Simulation summary

Compound & Symmetry & Method & Result \\
\hline
C5H8NO3PS & P21/c, #14 & r2SCAN+rVV10 & O 2p electron count per atom (filled states) 5.0; mean energy of the filled oxygen 2p states measured from the valence band edge -4.04 eV; N 2p electron count per atom (filled states) 3.5; mean energy of the filled nitrogen 2p states measured from the valence band edge -7.17 eV; S 3p electron count per atom (filled states) 4.7; mean energy of the filled sulfur 3p states measured from the valence band edge -0.87 eV \\
La2IrPd3Sn4 & P-4m2 & DFT (r2SCAN) & unscreened free-electron (Drude) plasma energy 4.07 eV; minimum unscreened plasma energy over polarizations 2.85 eV; lowest plasmon energy ħω_pl 12.52 eV; plasmonic quality factor −ε1/ε2 at 633 nm 0.29; solar-weighted absorptance of an optically thick sample 42 %; visible light transmittance of a 10 nm film 38 % \\
Bi3O4F & C2/c & DFT (r2SCAN) & VB1–VB2 splitting 0.42 eV \\
BaNiPuS3 & Cmcm, #63 & hybrid DFT (HSE06) & computed single-spin-channel band gap 2.15 eV \\